Task: estimate the GGA-PBEsol result for a Ni-on-Ge substitution (Ni_Ge) (6-fold site) in titanite-type CaGe2O5 (C2/c, #15) (1-in-8 replacement).
Answer: substitution energy 3.9 eV

Task: estimate the rVV10 result for a Co-on-Ti substitution (Co_Ti) in 1T-TiS2 (1-in-9 replacement).
Answer: substitution energy 3.6 eV

Q: What does MACE-MPA-0 (machine-learned potential) give for an O-on-P substitution (O_P) (9-fold site) in Ru6CaP4 (P-6m2, #187) (1-in-12 replacement)?
A: The substitution energy is 5.8 eV.

Q: What does optPBE-vdW give for a C-on-O substitution (C_O) in Cu3Ti3O (Fd-3m, #227) (1-in-4 replacement) (remark: doubtful: it includes the strain energy of another functional's geometry)?
A: The substitution energy is 3.4 eV.

Task: estimate the r²SCAN result for a Sn-on-Zn substitution (Sn_Zn) in hexagonal ZnSe (1-in-18 replacement).
Answer: substitution energy 2.2 eV

Q: What does HSE give for a S-on-Cl substitution (S_Cl) in AgLiCl2 (I-42d, #122) (1-in-16 replacement)?
A: The substitution energy is 2.5 eV.

Q: What does BLYP give for a W-on-Ir substitution (W_Ir) (site 1 of 2) in IrTa (Pmma, #51) (1-in-12 replacement) (remark: doubtful: it includes the strain energy of another functional's geometry)?
A: The substitution energy is 1.7 eV.

Q: What does LDA give for a P-on-S substitution (P_S) (next to 1 Mg and 3 Mn) in Mn3CrMg2S8 (R-3m, #166) (1-in-16 replacement) (remark: doubtful: it includes the strain energy of another functional's geometry)?
A: The substitution energy is -1.1 eV.

Task: estimate the BEEF-vdW result for a Se-on-As substitution (Se_As) (site 1 of 3) in B6PAs3Sb2 (P3m1, #156) (1-in-12 replacement) (remark: doubtful: it includes the strain energy of another functional's geometry).
Answer: substitution energy 1.7 eV

Q: What does GGA-PBEsol give for Al substituting for Fe in Sc2FePt (Fm-3m) (1 in 8)?
A: The substitution energy is -0.5 eV.

Q: What does HSE give for a Ge-on-Ga substitution (Ge_Ga) in Ga2Ir2La (I4/mmm, #139) (1-in-10 replacement)?
A: The substitution energy is -0.4 eV.

Q: What does HSE give for a Si-on-Ga substitution (Si_Ga) (site 2 of 3) in Ga3Rh4Hf (P4/mmm, #123) (1-in-12 replacement)?
A: The substitution energy is 0.5 eV.

Task: estimate the optB88-vdW result for a Tl-on-In substitution (Tl_In) in hexagonal InYO3 (P63cm, #185) (1-in-6 replacement) (remark: doubtful: it includes the strain energy of another functional's geometry).
Answer: substitution energy 2.4 eV

Q: What does r2SCAN+rVV10 give for Sb substituting for Se (3-fold site) in PbCdSe2 (R3m) (1 in 14)?
A: The substitution energy is 2.3 eV.

Q: What does TM give for an As-on-P substitution (As_P) in Ir8BaP4 (P-1, #2) (1-in-8 replacement) (remark: doubtful: it includes the strain energy of another functional's geometry)?
A: The substitution energy is 0.9 eV.

Task: estimate the MACE-MPA-0 (machine-learned potential) result for a Sr-on-Ba substitution (Sr_Ba) (site 1 of 2) in 6H-RuBaO3 (1-in-6 replacement).
Answer: substitution energy 0.0 eV

Q: What does MACE-MPA-0 (machine-learned potential) give for a Ga-on-Ti substitution (Ga_Ti) in ordered Zr0.5Ti0.5Se2 (P2/m, #10) (1-in-4 replacement) (remark: doubtful: it includes the strain energy of another functional's geometry)?
A: The substitution energy is 3.0 eV.

Q: What does r2SCAN+D3(BJ)-ATM give for a P-on-Se substitution (P_Se) in 1T-VSe2 (1-in-18 replacement) (remark: doubtful: it includes the strain energy of another functional's geometry)?
A: The substitution energy is 1.2 eV.

Task: estimate the GGA-PBEsol result for a Cd-on-Al substitution (Cd_Al) in AlGa2N3 (Cc, #9) (1-in-6 replacement).
Answer: substitution energy 5.8 eV

Q: What does GGA-PBEsol give for a Cu-on-Cd substitution (Cu_Cd) (site 3 of 4) in Zn2Cd4Se3Te3 (P3m1, #156) (1-in-12 replacement)?
A: The substitution energy is 0.8 eV.

Q: What does GGA-PBEsol give for a Nb-on-Ti substitution (Nb_Ti) in ZnTi2N (P63/mmc, #194) (1-in-16 replacement)?
A: The substitution energy is 0.9 eV.

Task: estimate the LDA result for a Zr-on-Hf substitution (Zr_Hf) in Co4VHf (F-43m, #216) (1-in-4 replacement) (remark: doubtful: it includes the strain energy of another functional's geometry).
Answer: substitution energy 0.2 eV

Task: estimate the r2SCAN+rVV10 result for Pt substituting for Pd (next to 4 Cu, 5 Pd and 3 Y) in Y2Pd5Cu5 (Pmmm) (1 in 10).
Answer: substitution energy -0.4 eV

Task: estimate the r2SCAN+rVV10+SOC result for Al substituting for Hg (site 2 of 2) in CdHg3Te4 (P-4m2) (1 in 12) (remark: doubtful: it includes the strain energy of another functional's geometry).
Answer: substitution energy 0.0 eV

Q: What does rev-vdW-DF2 give for a Lu-on-In substitution (Lu_In) in hexagonal GaInO3 (P63/mmc, #194) (1-in-6 replacement) (remark: doubtful: it includes the strain energy of another functional's geometry)?
A: The substitution energy is -5.0 eV.

Task: estimate the HSE result for Pd substituting for Ir in CaZrIr4Si4 (P4/mmm) (1 in 12) (remark: doubtful: it includes the strain energy of another functional's geometry).
Answer: substitution energy 0.7 eV

Task: estimate the MACE-MPA-0 (machine-learned potential) result for an O-on-N substitution (O_N) in Zn2AcPN4 (I-42m, #121) (1-in-16 replacement).
Answer: substitution energy -2.9 eV

Task: estimate the r²SCAN result for a Pt-on-Ni substitution (Pt_Ni) in CuAg2NiO4 (P2/m, #10) (1-in-4 replacement) (remark: doubtful: the cell isn't fully relaxed).
Answer: substitution energy 0.8 eV

Task: estimate the GGA-PBEsol result for a Nb-on-Hf substitution (Nb_Hf) (14-fold site) in CoHf6P2 (P31m, #157) (1-in-18 replacement).
Answer: substitution energy 0.1 eV

Q: What does PET-OMat-S (machine-learned potential) give for a Hf-on-Ti substitution (Hf_Ti) in NiTiSc (P-62m, #189) (1-in-9 replacement)?
A: The substitution energy is 0.1 eV.

Q: What does GGA-PBEsol give for S substituting for Te in Y2BiTe (R-3m) (1 in 7)?
A: The substitution energy is -1.1 eV.

Q: What does HSE give for Pd substituting for Ag in Y4AgIn (P4/mmm) (1 in 4)?
A: The substitution energy is -1.3 eV.